When RbKS5 (Cm) (at 1.5 GPa) is calculated with r2SCAN, the longest distance from Rb to its first shell of neighbours is 3.607 Å and the change in volume is -12.13 %.

When Rb2H2Te (C2/c) (+0.8% biaxial strain in the (100) plane) is calculated with r2SCAN, the longest distance from Rb to its first shell of neighbours is 4.403 Å.

We ran r2SCAN on CsRbAu2Te2Se4 (C2) (+1% uniaxial strain along [100]) and found that its longest distance from Rb to its first shell of neighbours is 3.985 Å and its mean transverse strain is -0.322 %.

When Rb2PdHg2Cl8 (C2/m) (sheared by +1.5% between the [010] and [001] axes) is calculated with r2SCAN (remark: doubtful: two programs disagree under PBEsol), the longest distance from Rb to its first shell of neighbours is 3.667 Å.

When RbK3N4F2 (Cm) (under 5 GPa) is calculated with r2SCAN, the longest distance from Rb to its first shell of neighbours is 3.013 Å and the change in volume is -12.84 %.

When Rb2TeS2 (Cmc21) is calculated with r2SCAN, the longest distance from Rb to its first shell of neighbours is 3.979 Å.

We ran r2SCAN on RbSc2Cl7 (Cmmm) (+1.5% (001) biaxial strain) and found that its longest distance from Rb to its first shell of neighbours is 3.496 Å and its strain normal to the (001) plane is -0.434 %.

We ran r2SCAN on RbTlPdF3Br (Pm) (-1% (001) biaxial strain) and found that its longest distance from Rb to its first shell of neighbours is 2.923 Å and its strain normal to the (001) plane is 0.736 %.

We ran r2SCAN on Cs3RbCu2P2 (Pm) (-2.4% (100) biaxial strain) and found that its longest distance from Rb to its first shell of neighbours is 4.087 Å.

We ran r2SCAN on KRbTl2O2 (Cm) (-2.4% (010) biaxial strain) and found that its longest distance from Rb to its first shell of neighbours is 2.787 Å and its strain normal to the (010) plane is 1.355 %.

We ran HSE06 on Cs2KRbPt2C4 (Cm) (-2% (010) biaxial strain) and found that its longest distance from Rb to its first shell of neighbours is 3.929 Å and its strain normal to the (010) plane is 1.591 %.

We ran HSE06 on RbCu2VS4 (Ama2) (sheared by +4.5% between the [100] and [010] axes) (remark: doubtful: a label or description may not fit the structure that was computed) and found that its longest distance from Rb to its first shell of neighbours is 4.445 Å.

We ran r2SCAN on Rb2AuCuSe2 (C2/m) ([001] axis strained uniaxially by -1%) and found that its longest distance from Rb to its first shell of neighbours is 3.692 Å and its mean transverse strain is 0.276 %.